* trigonal CrTaCN in No. 156: r²SCAN average DOS within approximately ±0.2 eV of the Fermi level 0.490 states/eV per atom, mean Fermi velocity ⟨v_F⟩ 2.686 10⁵ m/s
* monoclinic InAu2Sb in No. 11, keeping the Ni2InSb lattice: GGA-PBE (remark: doubtful) average DOS within approximately ±0.2 eV of the Fermi level 0.367 states/eV per atom
* cubic Pd in No. 225, (001)-plane biaxial strain: -2%: AM05 average DOS within approximately ±0.2 eV of the Fermi level 2.133 states/eV per atom, mean Fermi velocity ⟨v_F⟩ 2.932 10⁵ m/s
* trigonal NbHf2O6 in No. 164: r²SCAN average DOS within approximately ±0.2 eV of the Fermi level 0.683 states/eV per atom
* L10 FeNi, under biaxial strain of +1% in the (001) plane, other dimensions fixed: GGA-PBE average DOS within approximately ±0.2 eV of the Fermi level 0.649 states/eV per atom, mean Fermi velocity ⟨v_F⟩ 4.651 10⁵ m/s, spin polarisation in the vicinity of the Fermi level -49.72 %, max. atomic spin moment m_s 2.667 Bohr magnetons, strain energy per atom 2.609 meV per atom, mean biaxial stress (tension positive) 3.772 GPa [experiment: unstrained Fe0.5Ni0.5 (alloy, Fm-3m): ordered moment = 2.6 μB (for Fe, neutron diffraction and magnetometry)]
* gray antimony (Sb): GGA-PBE (remark: doubtful) average DOS within approximately ±0.2 eV of the Fermi level 0.063 states/eV per atom, E − E(Pm-3m) -64.46 meV per atom
* cubic ordered Ca0.5Sr0.5SnSe3 in No. 225: GGA-PBEsol average DOS within approximately ±0.2 eV of the Fermi level 0.486 states/eV per atom, E − E(Imm2) 235.3 meV per atom
* Ga2SeTe2, sheet: GGA-PBE average DOS within approximately ±0.2 eV of the Fermi level 0.393 states/eV per atom
* LuOs2Si2 in I4/mmm, -3% biaxial strain in the (100) plane: r²SCAN average DOS within approximately ±0.2 eV of the Fermi level 0.466 states/eV per atom, strain energy per atom 32.48 meV per atom, mean biaxial stress (tension positive) -10.98 GPa
* rhombohedral ordered Sn0.125Ge0.625Si0.25 in No. 160, (0001)-plane biaxial strain: -0.75%: r²SCAN average DOS within approximately ±0.2 eV of the Fermi level 0.037 states/eV per atom
* WC-type NbN, under 3 GPa: r²SCAN average DOS within approximately ±0.2 eV of the Fermi level 0.086 states/eV per atom
* Pt3Au in Pm-3m: LDA average DOS within approximately ±0.2 eV of the Fermi level 1.017 states/eV per atom
* Co3Pd3In2Bi2 in Pmm2: r²SCAN average DOS within approximately ±0.2 eV of the Fermi level 0.565 states/eV per atom, spin polarisation in the vicinity of the Fermi level -16.64 %, max. atomic spin moment m_s 1.737 Bohr magnetons
* cubic CoFeCa2O6 in No. 225, keeping the Sr2FeCoO6 lattice: GGA-PBEsol average DOS within approximately ±0.2 eV of the Fermi level 0.435 states/eV per atom, spin polarisation in the vicinity of the Fermi level -63.44 %, max. atomic spin moment m_s 2.707 Bohr magnetons
* TiFe2C in Fm-3m: GGA-PBEsol (remark: doubtful) average DOS within approximately ±0.2 eV of the Fermi level 0.082 states/eV per atom
* monoclinic NbTiGe2Si2 in No. 5, under biaxial strain of +1.6% in the (100) plane, other dimensions fixed: r²SCAN average DOS within approximately ±0.2 eV of the Fermi level 0.296 states/eV per atom